First-principles data

When monoclinic Zn2PbSnS4 (P2/m) is calculated with r2SCAN, the formation energy is -0.56 eV per atom.

We ran HSE06 on Li6SbO5I (F-43m) (remark: doubtful: it includes the strain energy of another functional's geometry) and found that its formation energy is -1.74 eV per atom.

We ran optB88-vdW on tetragonal ZrZnGa2 (P4/mmm) and found that its formation energy is -0.47 eV per atom.

When Ge2SnS2Te (P3m1) is calculated with PET-MAD-S 1.6 (machine-learned potential), the formation energy is -0.19 eV per atom.

When monoclinic SnGeS4 (P21) is calculated with rev-vdW-DF2, the formation energy is -0.33 eV per atom.

When tetragonal Ba2PdH4 (I4/mmm) is calculated with LDA (remark: doubtful: it includes the strain energy of another functional's geometry), the formation energy is -0.60 eV per atom.

When Ta3Ru (Pm-3n) is calculated with r²SCAN+SOC, the formation energy is -0.30 eV per atom.

We ran r2SCAN on tetragonal BeCd2S2Se (I-4m2) and found that its formation energy is -0.81 eV per atom.

We ran rev-vdW-DF2 on monoclinic Cu5Sb (C2/m) (remark: doubtful: it includes the strain energy of another functional's geometry) and found that its formation energy is 0.18 eV per atom.

When orthorhombic SrTaO3 (Imma) is calculated with r2SCAN, the formation energy is -3.12 eV per atom.

When LuBrI2 (P21/m) is calculated with PET-OMat-S (machine-learned potential) (remark: doubtful: it relaxed to a cell whose proportions differ from the given one's by over 8%), the formation energy is -1.62 eV per atom.

When KMg4Bi3 (R-3m) is calculated with r²SCAN+D3(BJ), the formation energy is -0.44 eV per atom.

We ran LDA on triclinic TlTeH (P-1) and found that its formation energy is -0.06 eV per atom.

We ran rev-vdW-DF2 on LiTeO3F (C2/m) (remark: doubtful: it includes the strain energy of another functional's geometry) and found that its formation energy is -1.41 eV per atom.

We ran r2SCAN on tetragonal SbPO5 (P4/nmm) and found that its formation energy is -1.88 eV per atom.

When rhombohedral Cd2Mg5O7 (R3m) is calculated with vdW-DF-cx (remark: doubtful: it includes the strain energy of another functional's geometry), the formation energy is -2.26 eV per atom.

When trigonal Sc3In2GaN6 (P-3m1) is calculated with r2SCAN, the formation energy is -1.06 eV per atom.

When rhombohedral Ta2W3Ti2 (R-3m) is calculated with PET-MAD-S 1.6 (machine-learned potential), the formation energy is -0.06 eV per atom.

We ran rMS-RPBEl on tetragonal V2CuAl (P4/mmm) and found that its formation energy is -0.17 eV per atom.

When Ga2SnTe (I-42d) is calculated with PET-MAD-S 1.6 (machine-learned potential), the formation energy is -0.16 eV per atom.

When NaIrS2 (P-3m1) is calculated with PET-OMat-S (machine-learned potential), the formation energy is -0.71 eV per atom.

We ran HSE06 on orthorhombic Be2HgZnTe4 (Pmm2) and found that its formation energy is -0.43 eV per atom.

When orthorhombic MgPbGeO4 (Pmc21) is calculated with r2SCAN, the formation energy is -1.42 eV per atom.

When Pb3Si4Ge (Pm) is calculated with PET-MAD-S 1.6 (machine-learned potential), the formation energy is 0.30 eV per atom.

When HfMoWO8 (P3m1) is calculated with LDA, the formation energy is -2.74 eV per atom.

When tetragonal Ni2GeS4 (I-42m) is calculated with MACE-MPA-0 (machine-learned potential), the formation energy is -0.25 eV per atom.

We ran SCAN on trigonal Li2ZrF6 (P-31m) and found that its formation energy is -3.72 eV per atom.

When hexagonal YCuAs (P63/mmc) is calculated with TM, the formation energy is -0.94 eV per atom.

When monoclinic Li4Sr3SnPbN6 (Cm) is calculated with PBEsol, the formation energy is -0.38 eV per atom.

We ran LDA on monoclinic CaTl2Cl4 (C2/m) (remark: doubtful: it includes the strain energy of another functional's geometry) and found that its formation energy is -1.70 eV per atom.

We ran LDA on hexagonal YN (P63/mmc) and found that its formation energy is -2.02 eV per atom. When YN (cubic, Fm-3m) is measured, the formation enthalpy is -299.2 kJ/mol (298 K).

When tetragonal TiAuAl (I4mm) is calculated with rSCAN, the formation energy is -0.46 eV per atom.